At the r²SCAN level, YCo3Ga2 (Cmmm) shows a ΔEf of -0.29 eV atom⁻¹.

At the r²SCAN level, rhombohedral Ba2Pt6SnB (R-3m, rhombohedral) shows a ΔEf of -0.71 eV atom⁻¹.

At the r2SCAN+U level, triclinic CuMn2CrO6 (P1, triclinic) shows a ΔEf of -1.79 eV atom⁻¹.

According to r2SCAN+rVV10, Cu3InTiTe4 (P21/m) has a ΔEf of -0.30 eV atom⁻¹.

According to r²SCAN, Be2SnAs3 (Cc) has a ΔEf of -0.15 eV atom⁻¹.

According to r2SCAN+rVV10, rhombohedral Ba8RhAs3I4 (R-3m, rhombohedral) has a ΔEf of -1.56 eV atom⁻¹.

According to r2SCAN+U, monoclinic Np2NCl3 (C2/m, monoclinic) has a ΔEf of -2.16 eV atom⁻¹.

According to r2SCAN+rVV10, tetragonal indium antimonide (P42/mnm, tetragonal) has a ΔEf of -0.12 eV atom⁻¹. As measured, InSb (ZnS type, F-43m) has a formation enthalpy of -30.7 kJ/mol (298 K).

According to r²SCAN, rhombohedral SrAgAuIn (R3m, rhombohedral) has a ΔEf of -0.48 eV atom⁻¹.

At the r2SCAN+rVV10 level, orthorhombic Rb2SrCdBi2 (Pmc21, orthorhombic) shows a ΔEf of -0.67 eV atom⁻¹.

At the r²SCAN level, trigonal Ba3LaRh2O9 (P-3m1, trigonal) shows a ΔEf of -2.26 eV atom⁻¹.

At the r2SCAN+rVV10 level, monoclinic C19H18FNO (P21, monoclinic) shows a ΔEf of -0.14 eV atom⁻¹.

According to r²SCAN, BaBeTh2N4 (Cmcm) has a ΔEf of -1.51 eV atom⁻¹.

At the r2SCAN+U level, triclinic Fe4Ti2O9 (P1, triclinic) shows a ΔEf of -2.26 eV atom⁻¹.

According to r²SCAN, triclinic NaGd(SeO4)2 (P-1, triclinic) has a ΔEf of -1.65 eV atom⁻¹.

According to r²SCAN, Sr3Ni6As4P2 (Immm) has a ΔEf of -0.78 eV atom⁻¹.

According to r2SCAN+rVV10, orthorhombic Rb2AuTaS4 (Fddd, orthorhombic) has a ΔEf of -1.14 eV atom⁻¹.

At the r²SCAN level, orthorhombic ZrNbO4F (P2221, orthorhombic) shows a ΔEf of -3.34 eV atom⁻¹.

According to r²SCAN, monoclinic BaHg2ZnF8 (P2/m, monoclinic) has a ΔEf of -2.43 eV atom⁻¹.

At the r2SCAN+U level, monoclinic Tl2AcNp3O12 (C2/m, monoclinic) shows a ΔEf of -2.64 eV atom⁻¹.

According to r2SCAN+rVV10, monoclinic TlPaCl5 (C2/c, monoclinic) has a ΔEf of -1.95 eV atom⁻¹.

At the r²SCAN level, cubic YRh2In (Fm-3m, cubic) shows a ΔEf of -0.81 eV atom⁻¹.

At the r²SCAN level, tetragonal Sc2Ti2O5S2 (I4/mmm, tetragonal) shows a ΔEf of -3.02 eV atom⁻¹.

According to r²SCAN, orthorhombic ScMn5Ga7 (Imm2, orthorhombic) has a ΔEf of -0.25 eV atom⁻¹.